Calculated properties

According to DFT (r2SCAN), Tl3BiTe4 [I4/mmm] has a ΔE_f of -0.3 eV atom⁻¹.
According to DFT (PBEsol), MoMnCl5 [C2/c] has a ΔE_f of -0.9 eV atom⁻¹.